ZnTiO3 in P-1, biaxial ε∥ = +1%, (001) plane | SevenNet-0 (machine-learned potential) | ΔE vs. the undeformed cell 1.006 meV per atom | average in-plane stress (tensile positive) 1.095 GPa
SrCu2Te2 in I4/mmm, ε_[100] = +2.4%, uniaxial | rev-vdW-DF2 | ΔE vs. the undeformed cell 3.749 meV per atom | tension-positive uniaxial stress 1.981 GPa
InAl4N2P3 in R3m, biaxial ε∥ = +1%, (10-10) plane | SevenNet-l3i5 (machine-learned potential) | ΔE vs. the undeformed cell 1.380 meV per atom | average in-plane stress (tensile positive) 1.305 GPa
SrClBr in R-3m, biaxial ε∥ = -1%, (11-20) plane | PET-MAD-S 1.6 (machine-learned potential) | ΔE vs. the undeformed cell 0.993 meV per atom | average in-plane stress (tensile positive) -0.511 GPa